Simulation summary

We ran LAK ΔSCF on r2SCAN geometries on a-InGaZnO4 (cooling rate 270 K/ps) (defect-free, melt-quenched sample 4) (remark: such values missed their lab check; a learned potential made the glass) and found that its change in the mean binding-energy difference O 1s less In 3d (relative to crystalline In2O3) is 0.13 eV, its change in the mean binding-energy difference O 1s less Ga 2p (relative to crystalline β-Ga2O3) is -0.50 eV and its change in the mean binding-energy difference O 1s less Zn 2p (relative to crystalline ZnO) is -0.39 eV. We ran r2SCAN ΔSCF on amorphous indium gallium zinc oxide with an atomic ratio of In:Ga:Zn = 2:2:1 (defect-free) (remark: such values missed their lab check; a learned potential made the glass) and found that its change in the mean binding-energy difference O 1s less In 3d (relative to crystalline In2O3, highest of 8 quenched samples) is 0.13 eV, its scatter (1σ) of the change in the mean binding-energy difference O 1s less In 3d (over 8 quenched samples) is 0.05 eV, its change in the mean binding-energy difference O 1s less Zn 2p (relative to crystalline ZnO, mean over 8 quenched samples) is -0.32 eV, its change in the mean binding-energy difference O 1s less Zn 2p (relative to crystalline ZnO, lowest of 8 quenched samples) is -0.47 eV, its change in the mean binding-energy difference O 1s less Zn 2p (relative to crystalline ZnO, highest of 8 quenched samples) is -0.20 eV and its scatter (1σ) of the change in the mean binding-energy difference O 1s less Zn 2p (over 8 quenched samples) is 0.1 eV. When amorphous In-Ga-Zn oxide (In:Ga:Zn = 2:1:1) (defect-free) is calculated with HSE06 ΔSCF on r2SCAN geometries (remark: such values missed their lab check; a learned potential made the glass), the change in the mean binding-energy difference O 1s less In 3d (relative to crystalline In2O3, highest of 7 quenched samples) is 0.07 eV, the scatter (1σ) of the change in the mean binding-energy difference O 1s less In 3d (over 7 quenched samples) is 0.04 eV, the change in the mean binding-energy difference O 1s less Zn 2p (relative to crystalline ZnO, mean over 7 quenched samples) is -0.40 eV, the change in the mean binding-energy difference O 1s less Zn 2p (relative to crystalline ZnO, lowest of 7 quenched samples) is -0.49 eV, the change in the mean binding-energy difference O 1s less Zn 2p (relative to crystalline ZnO, highest of 7 quenched samples) is -0.21 eV and the scatter (1σ) of the change in the mean binding-energy difference O 1s less Zn 2p (over 7 quenched samples) is 0.09 eV. When amorphous In-Ga oxide (In:Ga = 1:1) (defect-free, quenched sample 1) is calculated with HSE06 ΔSCF on r2SCAN geometries (remark: such values missed their lab check; a learned potential made the glass), the change in the mean binding-energy difference O 1s less In 3d (relative to crystalline In2O3) is 0.00 eV and the change in the mean binding-energy difference O 1s less Ga 2p (relative to crystalline β-Ga2O3) is -0.36 eV.